First-principles data

Q: What does HSE06 hybrid DFT give for O substituting for N (site 2 of 3) in rhombohedral Hf3Zr4N7 (hafnium zirconium nitride) (R3) (site fraction 1/14)?
A: The DOS near EF (about ±0.4 eV) is 0.281 states/eV per atom.

Q: What does r2SCAN+SOC give for Cl substituting for Se in rhombohedral ordered ScSe0.2S0.8 (R-3m) (site fraction 1/4)?
A: The DOS near EF (about ±0.4 eV) is 0.533 states/eV per atom.

Q: What does DFT (PBEsol) give for tetragonal LaYMn4Si4 (lanthanum yttrium manganese silicide) (P4/mmm)?
A: The DOS near EF (about ±0.4 eV) is 0.648 states/eV per atom, the spin polarization near the Fermi level is -13.27 % and the maximum site-projected spin moment is 1.757 μB.

Q: What does r2SCAN+SOC give for a neutral Pt interstitial in monoclinic HfPtSi (hafnium platinum silicide) (P2_1/m) (supercell of 36 atoms)?
A: The DOS near EF (about ±0.4 eV) is 0.316 states/eV per atom.